Co2Si on AlGaSb2(001) / r²SCAN with HSE06 band edges (remark: this method failed a lab check: a barrier's change between two contacts on one III–V crystal; this method failed a lab check: a barrier's change between two nitrides or other such compounds on Si or Ge) / barrier height ΦBn 0.50 eV / barrier height ΦBp 0.34 eV